Calculated properties

Within r2SCAN + SOC, triclinic Na2BiCuF8 (P-1) is found to have a SOC-induced valence-band spin splitting of 0.00 meV, a spin-splitting parameter α of the valence band of 0.00 eV Å, an energy separation of the spin-split conduction bands of 0.00 meV and a SOC-induced spin-splitting parameter α (conduction band) of 0.00 eV Å. rhombohedral Ba3Pd2Pt7 (R-3m) was studied in r2SCAN, where its 5p orbital population per Ba atom (occupied states) equals 6.0, its occupied Ba 5p band center relative to the Fermi level equals -13.08 eV, its 4d orbital population per Pd atom (occupied states) equals 9.4, its occupied Pd 4d band center relative to the Fermi level equals -2.41 eV, its 5d orbital population per Pt atom (occupied states) equals 9.1 and its occupied Pt 5d band center relative to the Fermi level equals -2.92 eV. monoclinic Y2Au2Zn3 (C2/m) was studied in r2SCAN, where its bulk modulus B equals 95 GPa. cubic NpNi4Hg (F-43m) was studied in r2SCAN, where its reflectance at a wavelength of 450 nm equals 54 %, its reflectance at a wavelength of 550 nm equals 57 %, its reflectance at a wavelength of 633 nm equals 57 % and its reflectance at a wavelength of 650 nm equals 58 %. monoclinic La6Sb3AsS2 (C2/m) was studied in r2SCAN+rVV10, where its Bader volume averaged over La sites equals 23.7 Å³, its Bader volume averaged over Sb sites equals 42.2 Å³, its Bader volume averaged over As sites equals 35.7 Å³ and its Bader volume averaged over S sites equals 31.2 Å³. Measurements on Ge2ON2 (phase not stated) find a refractive index of 1.8 (film, GeO2 layer nitrided by long ammonia anneal). Within r2SCAN shifted to the HSE06 gap, Ge2ON2 (Cmc21) is found to have a long-wavelength refractive index of 1.89, a high-frequency dielectric constant of 3.59, a real part of the complex refractive index at 589 nm of 1.93, a zero-frequency electronic birefringence Δn(0) of 0.091, a birefringence at a wavelength of 589 nm of 0.096 and an Abbe number of 39. orthorhombic TaVP (Pnma) was studied in r2SCAN, where its L* value equals 79, its CIELAB a* (+ red, − green) equals 2, its CIELAB b* equals 3 and its C*ab equals 4. Within r2SCAN+rVV10, triclinic C13H11NO4 (P-1) is found to have a shear modulus G of 6.1 GPa, an elastic modulus of 15.8 GPa, a Poisson's coefficient ν of 0.29, a calculated density of 1.53 g/cm^3, a bulk modulus B of 12.0 GPa and an A^U of 7.0.